{"compound": "freestanding (111)-oriented HfO₂ thin film 2 cation layers thick, cut from the ferroelectric orthorhombic Pca2_1 phase", "system": "polar axis ∥ c, double-sided H₂O adsorption at 4 per 45 Å² per face", "method": "r2SCAN on r2SCAN+rVV10 geometries", "remark": "not checked against measurements; includes the effect of the field from its faces' net charge", "surface excess energy per unit area relative to the parent crystal and gaseous H₂O at 0 K, averaged over both sides [J/m2]": -0.301, "energy with respect to the bulk monoclinic (P21/c) phase and isolated H₂O at 0 K [meV per cation]": -149.3}